First-principles data

Calculations on TbRb3F6 [I4/mmm] with DD-r²SCANH (remark: 4f levels left out) yield a computed bandgap of 10.82 eV. With r2SCAN, we obtain for MoPd2O4 [P2/c] a computed bandgap of 0.00 eV. In experiments on Sb2O3 (Fd-3m), the band gap is 4.2 eV (senarmontite). Calculations on cubic Sb2O3 with HSE06 yield a computed bandgap of 4.14 eV. With HSE06, we obtain for Ag2CdSnSe3S [Cm] a computed bandgap of 0.82 eV. Calculations on double perovskite MgLa2GeO6 with HSE06 yield a computed bandgap of 6.00 eV. With r²SCAN+U, we obtain for V3FeCa4O12 [P-1] a computed bandgap of 0.52 eV. With HSE06, we obtain for Ti3Ca2O8 [C2/m] a computed bandgap of 4.48 eV. Calculations on AlMo2Si3 [P3_112] with r2SCAN yield a computed bandgap of 0.00 eV.